Calculated properties

- silver gold oxide AgAuO (Cmme): DFT-PBE formation energy -0.04 eV per atom
- titanium tantalum niobium nitride Ti2TaNbN4 (Pmm2): rVV10 formation energy -1.41 eV per atom
- CaLaScO4 (I4mm): SevenNet-l3i5 (machine-learned potential) formation energy -2.75 eV per atom
- lead zinc sulfide PbZnS2 (P3m1): DFT (LDA) formation energy -0.58 eV per atom
- indium aluminum oxide InAlO3 (P6_3/mmc): DFT-PBEsol formation energy -2.38 eV per atom
- Hf5CN4 (I4/m): DFT-PBEsol formation energy -1.80 eV per atom
- thulium nickel boride TmNiB2 (Pnma): DFT-PBE formation energy -0.52 eV per atom
- CoCuSbAs (P3m1): WC (remark: doubtful: it includes the strain energy of another functional's geometry) formation energy -0.07 eV per atom
- silver lithium copper sulfide AgLi2CuS2 (P-6m2): DFT-PBEsol formation energy -0.60 eV per atom
- Ca2GeO4 (P63mc): MACE-MPA-0 (machine-learned potential) formation energy -2.44 eV per atom
- cadmium magnesium sulfide CdMgS2 (P3m1): MACE-MPA-0+D3(BJ) (machine-learned potential) formation energy -1.09 eV per atom
- Ta-Al compound TaAl3 (I4/mmm): optB88-vdW formation energy -0.23 eV per atom
- magnesium tin oxide Mg3Sn2O5 (I4/mmm): DFT-PBEsol formation energy -1.89 eV per atom
- GeBiSbSe4 (R3m): SCAN (remark: doubtful: it includes the strain energy of another functional's geometry) formation energy -0.22 eV per atom
- lutetium gallium oxide LuGaO3 (R3c): MACE-MPA-0 (machine-learned potential) formation energy -2.87 eV per atom
- zirconium titanium silicide ZrTi3Si4 (Pm): PET-OMAD-S (machine-learned potential) formation energy -0.88 eV per atom
- CdSnCu2Se4 (C2): revPBE (remark: doubtful: it includes the strain energy of another functional's geometry) formation energy -0.14 eV per atom
- tin zinc telluride SnZnTe2 (P-6m2): r2SCAN+rVV10 formation energy -0.17 eV per atom
- niobium phosphide NbP (Pnma): DFT (LDA) formation energy -0.98 eV per atom
- anti-K2NiF4-type Ba4Sb2O: DFT-PBEsol (remark: doubtful: it includes the strain energy of another functional's geometry) formation energy -1.52 eV per atom
- manganese cobalt boride MnCoB2 (Amm2): DFT-PBE formation energy -0.40 eV per atom
- tin germanide Sn5Ge11 (P3m1): DFT-PBEsol formation energy 0.06 eV per atom
- Ga2NAs (P3m1): DFT-PBEsol formation energy -0.11 eV per atom
- potassium titanium chloride K2TiCl6 (P2_1/c): DFT (r2SCAN) formation energy -2.07 eV per atom [experiment: K2TiCl6 (Fm-3m): formation enthalpy = -1747 kJ/mol]